r2SCAN on r2SCAN+rVV10 geometries predicts that a surface O atom (bonded to 2 Al, and to Al of the adsorbate; accepting an H bond from O; level with the adsorbate-free surface's top heavy atom) beside the adsorbed product of the step O-AlMe2* + O3 → O-AlMe(OOOMe)* (earlier: AlMe3 monomer binds at O-H and loses Me as CH4) on hydroxylated (0001) surface of α-Al2O3 with a bridging OH density of 15.3 nm⁻² (surface concentration Γ = 0.73 nm⁻²) (remark: the product may have lower forms) has a Bader charge of O (ground state) of -1.64 e and a Bader charge of O (with the core hole, counting its charge) of -0.92 e.
r2SCAN meta-GGA predicts that the Sn–vacancy complex (Sn_{Ga}–V_{Ga}) in InGaZnO4 (IGZO) [P2/m] (Ga and Zn ordered in rows, charge -2, atom: O with 2 Zn at 1.91 Å and 1 Sn at 1.98 Å, 2.0 Å from the defect) has a Bader charge of O (ground state) of -1.25 e and a change in the Bader charge of O (from the perfect crystal) of 0.05 e.
r2SCAN on r2SCAN+rVV10 geometries predicts that a surface O atom (bonded to Si, and to Al of the adsorbate; 0.4 Å below the adsorbate-free surface's top heavy atom) beside the adsorbed product of the step O-AlCl2* + H2O → O-AlCl(OH)* + HCl (earlier: AlCl3 monomer binds at O-H and loses Cl as HCl) on α-cristobalite SiO2(101) surface with 4.9 single silanol groups per nm² (surface concentration Γ = 0.61 nm⁻²) (remark: the product may have lower forms) has a Bader charge of O (ground state) of -1.62 e and a Bader charge of O (with the core hole, counting its charge) of -0.88 e.
r2SCAN on r2SCAN+rVV10 geometries gives an O atom (in C2H5O3Zn; bonded to H and O; accepting an H bond from O, donating an H bond to O) of the adsorbed product of the step O-ZnEt* + O3 → O-Zn(CH2CH2-OOOH)* (earlier: ZnEt2 binds at O-H and loses Et as C2H6) on ZnO(0001) (wurtzite, hydroxylated, 5.6 bridging OH/nm²) (surface concentration Γ = 0.92 nm⁻²) (remark: the slab has an unscreened polarization field; the product may have lower forms; less sure, as electrons probably drifted into a level that the hole pulls down) a Bader charge of O (with the core hole, counting its charge) of -0.40 e and an adsorbate's gain of Bader electrons with the core hole (which overstates the charge transfer) of 0.23.